We ran r²SCAN+U on MgMn4O8 [Cm] and found that its E_f is -2.12 eV per atom.

When Zr2Cu3Al3 [Im-3m] is calculated with DFT (r2SCAN), the E_f is -0.30 eV per atom.

We ran DFT (PBE) on CaFeN2 (calcium iron nitride) [I-42d, tetragonal] and found that its net magnetic moment μ is 0.00 μB per atom.

We ran r²SCAN+U on KCoF4 (potassium cobalt fluoride) [C2/m, monoclinic] and found that its net magnetic moment μ is 0.00 μB per atom.

When BaPdSc2Se6 (barium palladium scandium selenide) [C2/m, monoclinic] is calculated with r²SCAN+rVV10, the density is 4.59 g/cm^3, the energy above the lowest-energy combination of other phases is 166 meV per atom and the atomization energy per atom is 4.56 eV per atom.

When NiCrO4 (nickel chromium oxide) [Cmcm, orthorhombic] is calculated with r²SCAN+U, the density is 4.18 g/cm^3 and the energy above the lowest-energy combination of other phases is -110 meV per atom.

We ran DFT (PBE) on AgMnCrTe4 (silver manganese chromium telluride) [Imma, orthorhombic] and found that its net magnetic moment μ is 0.87 μB per atom.

When YTaWB6 (yttrium tantalum tungsten boride) [P6mm, hexagonal] is calculated with DFT (PBE), the density is 9.74 g/cm^3, the energy above the lowest-energy combination of other phases is 89 meV per atom, the atomization energy per atom is 7.00 eV per atom and the Fermi-level density of states is 0.24 per eV per atom.

We ran DFT (PBE) on NaCu3TiS4 (sodium copper titanium sulfide) [P-43m, cubic] and found that its E_f is -0.82 eV per atom.

When intermetallic LiY2CuSn2 [P3m1, trigonal] is calculated with DFT (r2SCAN), the modulus of rigidity (G) is 51.5 GPa and the elastic modulus (E) is 124 GPa.

When AgMnFeCl6 (silver manganese iron chloride) [R3, rhombohedral] is calculated with r²SCAN+U+rVV10, the E_f is -1.10 eV per atom.

We ran DFT (PBE) on Mn3Fe3Si2 (manganese iron silicide) [I213, cubic] and found that its E_f is -0.24 eV per atom.